Simulation summary

Calculations on tetragonal NbTa2C3 (001) (I4/mmm) (20.0 Å thick film) with PBE (remark: doubtful: it includes the strain energy of another functional's geometry) yield a surface energy γ of 1.34 J/m^2.
Calculations on a (001)-oriented surface of periclase (magnesia) (6.4 Å thick film) with SCAN yield an E_vac − E_CBM of 1.34 eV. Experimentally, MgO (Fm-3m) has an electron affinity of 1.2 eV.
Calculations on the (100) surface of Li2LuCl5 (I4/m) (8.1 Å film) with HSE06@PBE yield a calculated band-gap energy of 5.24 eV.
With r2SCAN+rVV10, we obtain for AgGaSeTe (Cm) a calculated band-gap energy of 0.00 eV.
With LDA, we obtain for the Va(Zn)^{0} defect (site 1 of 3) in trigonal Zn3Cd2MgO6 (P3m1) (36-site supercell, all Δμ = 0 relative to the elemental phases) an energy of formation of 5.94 eV.
Calculations on HfZrSn2Si4O16 (P-4m2) with r2SCAN (remark: doubtful: it includes the strain energy of another functional's geometry) yield an E_f of -2.92 eV/atom.
Calculations on the (100) surface of AuCu (Pmmn) (8.4 Å film) with MACE-MPA-0 (machine-learned potential) yield a surface energy γ of 1.10 J/m^2.
Calculations on N substituting for O (site 4 of 4) in YScSi2O7 (C2) (7.14% N) with PBEsol yield an a-axis length of 6.668 angstrom, a b of 8.761 angstrom, a c-axis lattice parameter of 4.724 angstrom, an avg. dopant–NN distance of 1.706 angstrom and an atomic volume change ΔΩ/Ω0 of 1.428 %.
Calculations on HfMo2TiO8 (Pmmm) with MS2 yield a calculated band-gap energy of 0.00 eV.
With PBE, we obtain for rhombohedral CdPbSSe (11-20) (R3m) (10.6 Å thick film) a ⟨dNN⟩ of 2.595 angstrom, a film thickness (nucleus to nucleus) of 8.649 angstrom and a minimum nearest-neighbour distance of 2.446 angstrom.
With rev-vdW-DF2, we obtain for monoclinic MoWSi4 (P2) a calculated HOMO-LUMO gap of 0.000 eV.
Calculations on a freestanding sheet of rhombohedral TiNiCl6 (R3) (1-layer) with LDA (remark: doubtful: it includes the strain energy of another functional's geometry) yield an E_f of -1.35 eV/atom.
With PET-OMat-S (machine-learned potential), we obtain for rhombohedral Ti2CN (10-10) (R-3m) (5.2 Å thick film) a surface energy γ of 3.32 J/m^2.
Calculations on monoclinic Ti2FeS2Se2 (C2/m) with PET-OMat-S (machine-learned potential) yield an average volume per atom of 17.3 Å3/atom.
Calculations on the Al(Si) defect (site 9 of 9) in triclinic SnSi3 (P1) (1 out of 18) with SevenNet-0 (machine-learned potential) yield a substitution energy of -0.09 eV.
With PBEsol, we obtain for rock-salt lanthanum monoselenide (110) (Fm-3m) (12.8 Å thick film) a work function of 2.46 eV.